DFT results

Compound  Symmetry  Method  Remark  Result
Sc5Ti2Al13  P4/mmm  r²SCAN  the magnetic order is undecided  highest magnetic moment on any atom 0.36 μB; saturation magnetic polarisation Js 0.00 T; abs(P(EF)) 0.00 %; FM stabilisation energy against the most favourable competing order -1 meV per magnetic atom
LiIr2O4  P2/m  r²SCAN  the magnetic order is undecided  highest magnetic moment on any atom 0.14 μB; saturation magnetic polarisation Js 0.00 T; abs(P(EF)) 0.00 %; FM stabilisation energy against the most favourable competing order -3 meV per magnetic atom
NbMnSi  P-62m  SCAN  -  highest magnetic moment on any atom 2.73 μB; saturation magnetic polarisation Js 0.00 T; abs(P(EF)) 0.00 %; FM stabilisation energy against the most favourable competing order -98 meV per magnetic atom
YNiF5  C2/c  r2SCAN+U  -  highest magnetic moment on any atom 1.75 μB; saturation magnetic polarisation Js 0.00 T; FM stabilisation energy against the most favourable competing order -8 meV per magnetic atom
CrMoO4  Cmmm  r2SCAN+U  -  highest magnetic moment on any atom 2.43 μB; saturation magnetic polarisation Js 0.73 T; FM stabilisation energy against the most favourable competing order 23 meV per magnetic atom
Cs2Ba2Mn3TeO12  P-3m1  r2SCAN+U  -  highest magnetic moment on any atom 2.55 μB; saturation magnetic polarisation Js 0.00 T; FM stabilisation energy against the most favourable competing order -98 meV per magnetic atom
NiRh4Ga3  Pmmm  r²SCAN  -  highest magnetic moment on any atom 1.04 μB; saturation magnetic polarisation Js 0.19 T; abs(P(EF)) 46 %; FM stabilisation energy against the most favourable competing order 19 meV per magnetic atom
FeCo5Ge2  P4/mmm  r²SCAN  -  highest magnetic moment on any atom 3.04 μB; saturation magnetic polarisation Js 1.29 T; abs(P(EF)) 13 %; FM stabilisation energy against the most favourable competing order 78 meV per magnetic atom